[HSE06-D3(BJ)//r2SCAN+rVV10] NiCl2(10-14) with one added NiCl2 unit, reaction Ni(PMe3)2* + 2 Cl* → NiCl2(PMe3)2(g) at the added Ni atom (originally bonded to 4 Cl), 1.44 nm² cell (remark: not checked against measurements; another spin state is close in energy): desorption energy (E_des) of the etch product = 1.80 eV
[r2SCAN+rVV10] Si substituting for Ni at the coincidence interface of Pnma NiSi(010) with two sheets of graphene, substituting on the most open Ni site, one antisite atom per 1.13 nm², matched at 4:21 surface cells, rotated by 12.6°, graphene strained by 2.4% and 1% (remark: not checked against measurements; an idealized interface, with no sites tried inside the graphene; the antisite atom relaxes over 1 Å off that site): bulk-to-segregation-site energy difference for the solute, substitutional in bulk NiSi as reference (negative = exothermic segregation) = -2.20 eV
[DD-PBE0 on HSE06 geometries] beta-Si3N4 (space group P63/m), Mn on Si's site, charge -2, spin 5/2, about Cs symmetry, nucleus: Si with 4 N at 1.64 to 1.75 Å, 2.94 Å from the atom with the most spin, mean of 3 alike: local spin population from Voronoi analysis = 0.016 electrons
[rev-vdW-DF2] HexSH adsorbed on bare Ru(0001), coverage 0.99 per nm², reacted: split into C6H13S (on Ru) and H (on Ru), 1 S-H bond opened (remark: the same calculation in r2SCAN+rVV10 missed its lab check; other products may be lower): reactive chemisorption energy, gas-phase reference (negative = exothermic) = -3.41 eV
[transition-state theory on rev-vdW-DF2//r2SCAN+rVV10] (110) surface of niobium carrying 7.3 F per nm² on the terrace, etch step *NbF4 + *F → NbF5(g) (the Nb is an adatom, and takes F from the terrace), 1.23 nm² surface cell (remark: not checked against measurements; a higher saddle may lie on the way; the products lie above the transition state): log10(k/s⁻¹) for barrier crossing at 25 °C = 0.1, log10(k/s⁻¹) for barrier crossing at 250 °C = 5.5, log10(k/s⁻¹) for barrier crossing at 600 °C = 8.4
[rev-vdW-DF2] SiF* + H* -> HF* + Si* step on the Rh(211) slab: F-Si separation at the saddle point for the dissociating bond = 2.06 Å, F–H distance in the transition state, forming bond = 1.04 Å, imaginary frequency of the transition state (magnitude, rigid slab) = 201 cm^-1, net atomic Bader charges summed over the adsorbate in the transition state = 0.83 e, zero-point energy correction to the forward activation energy = -0.01 eV
[r2SCAN+rVV10//rev-vdW-DF2] CH3CO on the Si-terminated (111) surface of CoSi2 (remark: the same calculation in rev-vdW-DF2 missed its lab check): formation energy relative to CH4(g), H2O(g) and H2(g) = 1.72 eV
[rev-vdW-DF2] SiHN(CH3)2 adspecies on the Si-terminated (011) surface of PtSi (cell axes b < a < c) (remark: this method missed its lab check): formation energy ΔEf with respect to gaseous CH4, NH3, SiH4 and H2 = 0.11 eV
[DD-RSH-CAM] YAG (yttrium aluminum garnet), In_Al defect, 16a site, CN = 6 (O), d_avg = 1.92 Å (remark: this charge state isn't settled): nearest-neighbour In–O distance, charge state +2 = 2.00 Å, off-center displacement of In (charge state +2) = 0.34 Å, nearest-neighbour In–O distance, charge state +1 = 2.11 Å, off-center displacement of In (charge state +1) = 0.02 Å, nearest-neighbour In–O distance, charge state 0 = 2.11 Å, off-center displacement of In (charge state 0) = 0.00 Å
[binary-encounter-Bethe (BEB) theory on Hartree-Fock orbitals with an ωB97M-V threshold] gaseous ClF5, name: chlorine pentafluoride (remark: not checked against measurements): σ_ion (total, electron impact, 200 eV) = 6.78 Å², σ_ion (total, electron impact, 500 eV) = 4.62 Å², σ_ion (total, electron impact, 1000 eV) = 2.98 Å²
[ωB97M-V//r2SCAN+rVV10] OH-terminated amorphous Ta2O5 (4.7 OH/nm²), reaction O-H* + O-Hf(NMe2)3* → (O)2Hf(NMe2)2* + HNMe2 (later ligand exchange; following O-H* + Hf(NMe2)4 → O-Hf(NMe2)3* + HNMe2; the grafted Hf is bonded to one O and one OH of the surface), 1.27 nm² surface cell (remark: r2SCAN+rVV10 missed its lab check on barriers; one patch of a glass that a learned potential made): Ea (relative to the path's starting point) = 0.90 eV, backward barrier from the adsorbed products = 1.33 eV, overall reaction barrier, maximum energy rise from any state to a subsequent state, including product desorption = 1.86 eV
[PBEsol + non-self-consistent spin-orbit coupling on rescaled r2SCAN geometries] Au (gold) (space group Fm-3m), freestanding (111) thin film (t = 0.48 nm), 2 ML, T = 300 K, I ∥ [1-21] (remark: not checked against measurements): width-normalised Sharvin conductance GSh/W = 5.73 G₀/nm, ballistic Landauer conductance per cross-sectional area G/A = 0.941 ×10¹⁵ S/m², conductance per unit cross section relative to bulk in the ballistic limit = 1.07, conductivity ratio σ/σ_bulk assuming equal, constant relaxation times = 1.05